reaction 3/2 RuSi(s) + Ru(chd)(CO)3(g) → 3/2 SiO2(s) + 5/2 Ru(s) + 7 C(s) + 2 CH4(g), chd: 1,3-cyclohexadiene by optB88-vdW//rev-vdW-DF2 (remark: this method missed its lab check, putting depositions too far uphill) -> reaction energy (electronic) -9.70 eV, free energy change of the reaction at 200 °C, 1 bar of each gas -9.60 eV, free energy change of the reaction at 300 °C, 1 bar of each gas -9.58 eV, free energy change of the reaction at 400 °C, 1 bar of each gas -9.54 eV
reaction 1/2 [Ta(CH3O)5]2(g) + 8 AlH3(N(CH3)3)(g) → Al3Ta(s) + 5 AlH2(CH3O)(g) + 8 N(CH3)3(g) + 7 H2(g) by rev-vdW-DF2 (remark: this method missed its lab check, putting depositions too far uphill) -> reaction energy (electronic) 3.86 eV, free energy change of the reaction at 200 °C, 1 bar of each gas -4.46 eV, free energy change of the reaction at 300 °C, 1 bar of each gas -6.04 eV, free energy change of the reaction at 400 °C, 1 bar of each gas -7.62 eV
reaction RhF6(gas) + 3/2 CH3OH(gas) ⟶ Rh(solid) + 3/2 CO(gas) + 6 HF(gas) by r2SCAN+rVV10//rev-vdW-DF2 (remark: this method missed its lab check, putting depositions too far uphill) -> reaction energy (electronic) -4.61 eV, free energy change of the reaction at 200 °C, 1 bar of each gas -8.25 eV, free energy change of the reaction at 300 °C, 1 bar of each gas -8.95 eV, free energy change of the reaction at 400 °C, 1 bar of each gas -9.64 eV
the reaction MoCl5(g) + 13/4 SiH4(g) → MoSi2(s) + 5/4 SiCl4(g) + 13/2 H2(g) by r2SCAN+rVV10//rev-vdW-DF2 (remark: this method missed its lab check, putting depositions too far uphill) -> reaction energy (electronic) -5.22 eV, free energy change of the reaction at 200 °C, 1 bar of each gas -6.87 eV, free energy change of the reaction at 300 °C, 1 bar of each gas -7.18 eV, free energy change of the reaction at 400 °C, 1 bar of each gas -7.50 eV